First-principles data

Meep, on r2SCAN run on InGa₂AlBi₂Sb₂ (#42) finished: wire-grid extinction ratio at 365 nm = 53.1 dB, wire-grid transmittance at 365 nm = 59 %
rev-vdW-DF2 run on NaCa₂Bi₃ (#189) finished: theoretical band gap = 0.00 eV
r²SCAN run on TlPbTa3O7(TeO3)F2 (P212121), temperature: 300 finished: lattice thermal conductivity in its best direction at 300 K by the Boltzmann equation in r2SCAN = 0.76 W/(m K), mean lattice thermal conductivity with one isotope of each element at 300 K by the Boltzmann equation in r2SCAN = 0.70 W/(m K), share of the heat-carrying phonons' scattering that is by four-phonon collisions at 300 K by the Boltzmann equation in r2SCAN = 11.5 %, free path beyond which half of the heat is carried at 300 K by the Boltzmann equation in r2SCAN = 1.0 nm, lattice thermal conductivity along a at 300 K by the Boltzmann equation in r2SCAN = 0.62 W/(m K), lattice thermal conductivity along b at 300 K by the Boltzmann equation in r2SCAN = 0.76 W/(m K)
r²SCAN run on Pb₃BiNiNb₃O₁₃ (#1) finished: volume = 14.3 Å³/atom